We ran r2SCAN+rVV10 on the etch step (*O)3SiF + HF(g) + H2O(g) → (*O)2SiF2 + *OH + H2O(g) (HF breaking the Si-O back bond, with H2O as the proton's relay) on non-crystalline SiO$_2$ with free OH at an areal density of 1.4 nm⁻² (fourfold-coordinated Si, initially 1.58 Å from F and 1.62/1.64/1.66 Å from its O neighbors, 1.66 Å bond dissociates, 1.45 nm² simulation cell) (remark: one patch of a glass that a learned potential made; one site of one small amorphous model; other bonds change too; the surface is metastable, as it has a lower form) and found that its interatomic distance between the newly bonded Si and F atoms in the product is 1.59 Å and its interatomic distance between the newly bonded O and H atoms in the product is 0.96 Å. When the etch step (*Si)(*SiF)SiF2 + HF(g) → (*SiF)SiF3 + *SiH (HF breaking the Si-Si back bond; once the site has reacted with 1 F2) on Si(110), with one F on each top Si atom (1.25 nm² cell) is calculated with r2SCAN+rVV10, the interatomic distance between the newly bonded Si and F atoms in the product is 1.58 Å and the interatomic distance between the newly bonded Si and H atoms in the product is 1.48 Å.